Calculated properties

Within HSE06 on r²SCAN+rVV10 geometries, N-doped Pca2₁ Hf₀.₅Zr₀.₅O₂ with N substituting on 3.12% of the anion sublattice and compensating O vacancies on 1.56% of O sites ((001) film at +2% biaxial strain, one quasi-random Hf16Zr16O61N2 cell) (remark: not checked against measurements) is found to have a calculated Eg (counting any defect levels) of 4.43 eV.
(Y + Cl)-doped rutile TiO₂ (8-f.u. cell, 2 Ti replaced with Y, 2 O replaced with Cl) (lowest arrangement found, stress-free, space group Imma) was studied in DD-PBE0 on r²SCAN+rVV10 geometries (remark: not checked against measurements), where its calculated Eg equals 3.55 eV.
t-ZrO₂ (space group P42/nmc) co-doped with 12.5% Gd and 6.25% Ti on cation sites plus 3.12% compensating V_O per O site (stress-free, one quasi-random Zr26Gd4Ti2O62 cell) was studied in r2SCAN (remark: not checked against measurements; 4f levels left out), where its calculated Eg (counting any defect levels) equals 3.74 eV.
the 180° polarization domain wall on the (100) plane of orthorhombic Zr₀.₇₅Hf₀.₂₅O₂ (space group No. 29, Pca2_1) (with the tetragonal pattern kept and the polar layers in register, cations ordered with one Hf in each 12-atom cell) was studied in HSE06 on r²SCAN+rVV10 geometries (remark: not checked against measurements), where its calculated Eg (of a single domain, on the supercell's k-mesh) equals 5.60 eV, its calculated Eg (with the walls, on the supercell's k-mesh) equals 5.40 eV, its upward shift of the valence band top from its single-domain position equals 0.09 eV and its ΔE_CBM (vs. single domain) equals -0.11 eV.
Within DD-PBE0 on r²SCAN+rVV10 geometries, perovskite-structured LaAlO₃ ((001) film at 0% biaxial strain, space group C2/c) (remark: not checked against measurements; its symmetry isn't settled) is found to have a calculated Eg of 5.66 eV.
Within PBEsol, cubic rocksalt (B1) Ga₀.₇₅Sc₀.₂₅N with 50% aluminum substitution on the cation sublattice (stress-free, one quasi-random Al24Sc12Ga12N48 cell) (remark: the same calculation in HSE06 missed its lab check) is found to have a calculated Eg (counting any defect levels) of 1.91 eV.
t-phase ZrO₂ (P42/nmc) with 6.25% Sc (cation-site basis) and 1.56% compensating O vacancies (O-site basis) (clamped to the polar phase's (001) plane at -1% biaxial strain, in its own lowest orientation, one quasi-random Zr30Sc2O63 cell) was studied in HSE06 on r²SCAN+rVV10 geometries (remark: not checked against measurements), where its calculated Eg (counting any defect levels) equals 5.55 eV.
Within HSE06 on r²SCAN+rVV10 geometries, Pca2₁ Hf₀.₅Zr₀.₅O₂ with 6.25% Gd on cation sites, compensated by vacancies on 1.56% of O sites ((111) film at +2% biaxial strain, one quasi-random Hf15Zr15Gd2O63 cell) (remark: not checked against measurements; 4f levels left out) is found to have a calculated Eg (counting any defect levels) of 4.92 eV.
Within HSE06, Pca2₁ ZrO₂ with 18.8% Lu on cation sites, compensated by vacancies on 4.69% of O sites (stress-free, one quasi-random Zr26Lu6O61 cell) (remark: not checked against measurements; the polar phase is strongly distorted) is found to have a calculated Eg (counting any defect levels) of 5.20 eV.
Within r²SCAN+rVV10, rock salt AlN with Zn on 25% of the cation sites and V on 12.5% of the cation sites (stress-free, one quasi-random Al30Zn12V6N48 cell) (remark: the same calculation in HSE06 missed its lab check) is found to have a calculated Eg (counting any defect levels) of 0.59 eV.
Within HSE06 on r²SCAN+rVV10 geometries, antipolar orthorhombic (Pbca) Hf₀.₅Zr₀.₅O₂ doped with 3.12 cat.% Ti (stress-free, one quasi-random Zr16Hf15TiO64 cell) (remark: not checked against measurements) is found to have a calculated Eg (counting any defect levels) of 4.76 eV.
calcium and zirconium co-doped GaN, hexagonal BN-like polymorph with planarity enforced, 12.5% and 12.5% of cation sites respectively (stress-free, one quasi-random Ga36Ca6Zr6N48 cell) was studied in PBEsol (remark: the same calculation in HSE06 missed its lab check), where its calculated Eg (counting any defect levels) equals 1.11 eV.
w-GaN:Lu with Lu at 8.33% of cation sites ((0001) film at -2% biaxial strain, one quasi-random Ga44Lu4N48 cell, uniform polarization reversal through the layered hexagonal structure) was studied in HSE06 on r²SCAN+rVV10 geometries, where its calculated Eg (at the transition state) equals 2.99 eV.
Within HSE06 on r²SCAN+rVV10 geometries, the 90° head-to-tail DW on (101) in o-HfO₂ (Pca2_1) (a twin that exchanges a and c, by the operation (c,b,a)) (remark: not checked against measurements) is found to have a calculated Eg (of a single domain, on the supercell's k-mesh) of 6.07 eV, a calculated Eg (with the walls, on the supercell's k-mesh) of 5.95 eV, an upward shift of the valence band top from its single-domain position of 0.03 eV, a ΔE_CBM (vs. single domain) of -0.09 eV and a size of the potential step across the wall of 0.19 eV.
La-doped m-Hf₀.₅Zr₀.₅O₂ (P21/c), 6.25 cat% La, with 1.56% compensating O vacancies (clamped to the polar phase's (001) plane at +3% biaxial strain, in its own lowest orientation, one quasi-random Hf15Zr15La2O63 cell) was studied in HSE06 on r²SCAN+rVV10 geometries (remark: not checked against measurements), where its calculated Eg (counting any defect levels) equals 5.03 eV.
cation-anion co-doped m-ZrO₂ (P21/c), Sc on 3.12% of cation sites, Cl on 1.56% of anion sites (stress-free, one quasi-random Zr31ScO63Cl cell) was studied in PBEsol (remark: not checked against measurements), where its calculated Eg (counting any defect levels) equals 3.62 eV.
Within HSE06 on r²SCAN+rVV10 geometries, perovskite SrHfO₃ with 1 Al and 1 Ta both substituting for Hf per 8 formula units (lowest arrangement found, stress-free, space group P-1) (remark: not checked against measurements) is found to have a calculated Eg of 4.97 eV.
Within HSE06 on r²SCAN+rVV10 geometries, Pca2₁ HfO₂ with 3.12% Mg on cation sites, compensated by vacancies on 1.56% of O sites ((001) film at +3% biaxial strain, one quasi-random Hf31MgO63 cell, lowest unconstrained path found for polarization reversal in 32 formula units) is found to have a calculated Eg (at the transition state) of 5.32 eV.
Within r2SCAN, Sr-doped m-Hf₀.₅Zr₀.₅O₂ (P21/c), 3.12 cat% Sr, with 1.56% compensating O vacancies (clamped to the polar phase's (001) plane at -3% biaxial strain, in its own lowest orientation, one quasi-random Zr16Hf15SrO63 cell) (remark: not checked against measurements) is found to have a calculated Eg (counting any defect levels) of 4.32 eV.
t-phase Hf₀.₅Zr₀.₅O₂ (P42/nmc) with 12.5% Sc (cation-site basis) and 3.12% compensating O vacancies (O-site basis) (clamped to the polar phase's (001) plane at -2% biaxial strain, in its own lowest orientation, one quasi-random Hf14Zr14Sc4O62 cell) was studied in HSE06 on r²SCAN+rVV10 geometries (remark: not checked against measurements), where its calculated Eg (counting any defect levels) equals 5.70 eV.
Within HSE06 on r²SCAN+rVV10 geometries, t-phase Hf₀.₅Zr₀.₅O₂ (P42/nmc) with 3.12% Ba (cation-site basis) and 1.56% compensating O vacancies (O-site basis) (clamped to the polar phase's (001) plane at -1% biaxial strain, in its own lowest orientation, one quasi-random Zr16Hf15BaO63 cell) (remark: not checked against measurements; the tetragonal cell is distorted, and is tetragonal only on average) is found to have a calculated Eg (counting any defect levels) of 5.55 eV.
Within HSE06 on r²SCAN+rVV10 geometries, wurtzite GaN with Sc on 66.7% of the cation sites (stress-free, one quasi-random Sc32Ga16N48 cell, uniform polarization reversal through the layered hexagonal structure) is found to have a calculated Eg (at the transition state) of 2.25 eV.
Within r²SCAN+rVV10, sphalerite-type Ga₀.₇₅Sc₀.₂₅N with Gd occupying 2.08% of the cation sublattice (stress-free, one quasi-random Ga35Sc12GdN48 cell) (remark: the same calculation in HSE06 missed its lab check; 4f levels left out) is found to have a calculated Eg (counting any defect levels) of 2.67 eV.
Within HSE06 on r²SCAN+rVV10 geometries, α-PbO₂-structured TiO₂ with 2 Er replacing Ti and 1 vacant O site for every 8 formula units (lowest arrangement found, stress-free, space group P1) (remark: not checked against measurements; the α-PbO2-type cell is probably only metastable; the α-PbO2-type cell is partly reconstructed; the α-PbO2-type cell's phonons weren't tested; 4f levels left out) is found to have a calculated Eg of 4.47 eV.
Within DD-PBE0 on r²SCAN+rVV10 geometries, a NaCl-type SrO–BaO superlattice with (111) orientation (1 and 1 cation planes in turn, stress-free, space group R-3m) (remark: not checked against measurements) is found to have a calculated Eg of 4.67 eV.
Within r²SCAN+rVV10, wurtzite AlN with Zn on 2.08% of the cation sites and O on 2.08% of the anion sites (stress-free, one quasi-random Al47ZnN47O cell) (remark: the same calculation in HSE06 missed its lab check) is found to have a calculated Eg (counting any defect levels) of 4.55 eV.
w-GaN:Sc with Sc at 33.3% of cation sites ((0001) film at +2% biaxial strain, one quasi-random Ga32Sc16N48 cell) was studied in HSE06 on r²SCAN+rVV10 geometries (remark: this method missed its lab check), where its calculated Eg (counting any defect levels) equals 3.42 eV.
Within HSE06, defective WZ Ga₀.₇₅Sc₀.₂₅N ([V_cation] = 2.08% of cation sites, [V_N] = 2.08% of N sites, mutually compensating) (stress-free, one quasi-random Ga35Sc12N47 cell) (remark: this method missed its lab check) is found to have a calculated Eg (counting any defect levels) of 2.19 eV.
Within HSE06, wurtzite AlN with La on 25% of the cation sites, with the dopants filling whole columns along c (stress-free, Al36La12N48 cell) (remark: this method missed its lab check) is found to have a calculated Eg (counting any defect levels) of 3.19 eV.
Within HSE06 on r²SCAN+rVV10 geometries, GaN with 4.17% cation-site B doping in the layered-hexagonal (h-BN-type) phase, layers held planar (clamped to the wurtzite phase's (0001) plane at 0% biaxial strain, one quasi-random Ga46B2N48 cell) (remark: this method missed its lab check) is found to have a calculated Eg (counting any defect levels) of 3.46 eV.
gadolinium and tantalum co-doped ZrO₂, antipolar orthorhombic phase (Pbca), at 6.25% and 6.25% of cation sites, respectively (stress-free, one quasi-random Zr28Gd2Ta2O64 cell) was studied in PBEsol (remark: not checked against measurements; 4f levels left out), where its calculated Eg (counting any defect levels) equals 3.60 eV.
Within HSE06 on r²SCAN+rVV10 geometries, wurtzite AlN with Sc on 33.3% of the cation sites (stress-free, one quasi-random Al32Sc16N48 cell) (remark: this method missed its lab check) is found to have a calculated Eg (counting any defect levels) of 4.58 eV.